According to r2SCAN+rVV10, KCeCl5 (C2/c) has a ∂E_g/∂p of -83.9 meV/GPa, a calculated band gap volume deformation potential of 0.50 eV, a calculated direct-gap volume deformation potential a_V of 0.47 eV and a hydrostatic bulk modulus of 5.9 GPa.